Computed values

* tetragonal Co₁₀Cu₂MoW₃ (P4/mmm, No. 123): PET-OMat-S (machine-learned potential) cell volume per atom 11.8 A^3/atom
* Mg4Pb4Te3SSe4 (P1): DFT (PBEsol) cell volume per atom 25.9 A^3/atom
* tetragonal As₂LaNi (P4/nmm, No. 129): r2SCAN meta-GGA cell volume per atom 20.5 A^3/atom
* RuPdGe2Si2 (R-3m): SevenNet-l3i5 (machine-learned potential) cell volume per atom 16.6 A^3/atom